HSE06 ΔSCF on r2SCAN+rVV10 geometries run on bare Ge(111), with adatoms and rest atoms (2×2), surface Ge atom (bonded to 4 Ge; 2.0 Å below the surface's top heavy atom; one of 9 alike) (remark: the real surface's full reconstruction is left out; a 3p hole stands in for the 3d one) finished: Ge 3d5/2 binding energy (referenced to the vacuum level, calibrated to one measured line) = 33.66 eV, Ge 3d5/2 binding energy shift relative to the substrate peak = -0.17 eV